DFT results

## Ba2HfO6Zr [P4/mmm, no. 123], +0.75% [001] uniaxial strain
PET-MAD-S 1.6+D3(BJ) (machine-learned potential) results
energy relative to the unstrained cell: 0.754 meV/atom
uniaxial stress, positive in tension: 2.193 GPa

## Ca2NbSe6Ti [P-3m1, no. 164]
LDA results
formation energy: -1.2 eV per atom

## Cd2ZnTe3 [Imm2], -3% biaxial strain in the (010) plane
bond-order (force field) results
lowest optical phonon at the zone centre (negative if imaginary): 59.86 cm⁻¹

## HfZr2N3 [P-3m1]
PBEsol results
formation energy: -2.0 eV per atom